## stibnite antimony trisulfide, +4.5% biaxial strain in (001), no Poisson relaxation
TASK results
calculated minimum vertical band gap: 1.904 eV
expt.: unstrained Sb2S3 (Pnma): smallest direct gap = 1.72 eV (single crystal, optical absorption)